Simulation summary

the study of adsorption in HSE06 (starting from r²SCAN's structures) gives Ta₅Mo₁₁ (101̄) in Pm (remark: on one of two sides that nearly tie) an E_ads(H) from HSE06 of -1.039 eV.